Simulation summary

With r²SCAN+rVV10, we obtain for monoclinic Ru2CuOI6 (C2/m) (remark: the magnetic order is undecided) a largest atomic magnetic moment of 0.60 Bohr magnetons, a spontaneous magnetization of 0.03 T and a Fermi-level spin polarization magnitude of 48 %.
Calculations on orthorhombic Fe-Ga-Sn compound FeGa2Sn (Pnma) with r2SCAN meta-GGA yield a largest atomic magnetic moment of 2.03 Bohr magnetons, a spontaneous magnetization of 0.29 T, a Fermi-level spin polarization magnitude of 34 % and a magnetic energy difference ΔE = E_other − EFM (lowest-energy other order) of 5 meV per magnetic atom.
Calculations on orthorhombic copper iridium oxide CuIrO2 (Pmmm) with r2SCAN meta-GGA yield a largest atomic magnetic moment of 0.40 Bohr magnetons, a spontaneous magnetization of 0.00 T, a Fermi-level spin polarization magnitude of 0.00 % and a magnetic energy difference ΔE = E_other − EFM (lowest-energy other order) of -9 meV per magnetic atom.
Calculations on Pr2Co2Al (Immm) with r2SCAN meta-GGA (remark: 4f moments left out) yield a largest atomic magnetic moment of 1.53 Bohr magnetons, a spontaneous magnetization of 0.26 T, a Fermi-level spin polarization magnitude of 5 % and a magnetic energy difference ΔE = E_other − EFM (lowest-energy other order) of 21 meV per magnetic atom.
With r2SCAN meta-GGA, we obtain for tetragonal Ti-Sn compound TiSn2 (I4/mcm) a largest atomic magnetic moment of 0.66 Bohr magnetons, a spontaneous magnetization of 0.00 T, a Fermi-level spin polarization magnitude of 0.00 % and a magnetic energy difference ΔE = E_other − EFM (lowest-energy other order) of -7.4 meV per magnetic atom.
With r²SCAN+rVV10, we obtain for monoclinic nickel scandium selenide NiSc2Se5 (Cm) (remark: the magnetic order is undecided) a largest atomic magnetic moment of 0.61 Bohr magnetons, a spontaneous magnetization of 0.02 T, a Fermi-level spin polarization magnitude of 30 % and a magnetic energy difference ΔE = E_other − EFM (lowest-energy other order) of 0.0 meV per magnetic atom.
With r²SCAN+rVV10, we obtain for orthorhombic silver titanium tin oxide Ag2TiSnO6 (Cmmm) a largest atomic magnetic moment of 0.29 Bohr magnetons, a spontaneous magnetization of 0.00 T, a Fermi-level spin polarization magnitude of 0.00 % and a magnetic energy difference ΔE = E_other − EFM (lowest-energy other order) of -21 meV per magnetic atom.
With r²SCAN+U, we obtain for tetragonal magnesium vanadium oxide Mg2V5O8 (P4_2/mmc) a largest atomic magnetic moment of 1.99 Bohr magnetons, a spontaneous magnetization of 0.00 T, a Fermi-level spin polarization magnitude of 0.00 % and a magnetic energy difference ΔE = E_other − EFM (lowest-energy other order) of -181 meV per magnetic atom.